Bis(ethylcyclopentadienyl)ruthenium adsorbed on a full inhibitor layer of methanethiol (bound by MeSH → CH3S* + ½ H2; 6.2 per nm²), less one molecule per cell, on TiN(100) (clean surface) (1.78 nm² supercell) was studied in r2SCAN+rVV10, where its minimum interatomic distance between H of the adsorbed molecule and S of the inhibitor layer equals 2.88 Å, its h(Ru) of the precursor above the uppermost heavy atom of the unperturbed layer equals 3.6 Å and its net Bader charge on the adsorbed molecule equals 0.01 e.

Within rev-vdW-DF2, Rh(CH2CHCH2)3* + O* → Rh(CH2CHCH2)2(CH2CHCH)* + OH* on Rh(111) (10.2 O/nm² precoverage) (surface cell area 1.57 nm²) is found to have a carbon-hydrogen distance in the activated complex (bond being broken) of 1.34 Å, a length of the forming H-O bond in the transition state of 1.31 Å, a modulus of the imaginary harmonic frequency of the transition structure on a rigid slab of 1351 cm⁻¹, a net charge on the adsorbate at the saddle point (Bader partitioning) of -0.04 e and a zero-point energy correction to the forward activation energy of -0.16 eV.

Within DLPNO-CCSD(T)/CBS//B3LYP-D4 plus ωB97M-V/SMD solvation, the cleavage of the Si-N bond in Si(OH)3-NH2 (a Si3N4 model cluster) by aqueous F⁻ (1 further explicit water, etchant at 1 mol/L, associative path) (remark: this method missed its lab check; with so few waters the separated reactants lie too high, so the etchant seems too reactive) is found to have a relative Gibbs energy of TS4 (Si-N bond breaking, 25 °C, separated reactants set to zero) of -3.0 kJ mol⁻¹ and a free energy of the product complex with respect to the isolated reactants at 25 °C of -47.7 kJ mol⁻¹.

A vacant O site paired with a Mg-on-Ga substitution in β-gallia (minimum-energy configuration at every charge state) was studied in DD-r2SCAN (remark: not checked against measurements), where its lowest eigenvalue of the elastic dipole tensor in charge state -1, with the Fermi level at the VBM (positive for lattice expansion) equals -6.8 eV, its median eigenvalue of P_ij for q = -1 and E_F = E_v (positive = lattice expansion) equals 0.7 eV and its largest principal elastic dipole component, q = -1, Fermi level referenced to and set at the VBM (positive sign for lattice dilation) equals 3.0 eV.